According to r2SCAN meta-GGA, titanite-type CaGe2O5 (C2/c) (uniaxially strained by -3% along [010], zero transverse strain) has a lowest optical-branch frequency at the BZ center (negative for an imaginary mode) of 84.42 cm-1, a mean clamped-ion dielectric constant of 3.512 and a polarization-averaged long-wavelength refractive index of 1.874.
According to r2SCAN+D3(BJ), sulfuric anhydride (P21/c) has a lowest optical-branch frequency at the BZ center (negative for an imaginary mode) of 47.49 cm-1.
According to GFN1-xTB (tight binding), SbGa3P4 (P3m1) has a lowest optical-branch frequency at the BZ center (negative for an imaginary mode) of -31.60 cm-1.
At the rVV10 level, Be4Te3O (P-43m) shows a lowest optical-branch frequency at the BZ center (negative for an imaginary mode) of 102.5 cm-1.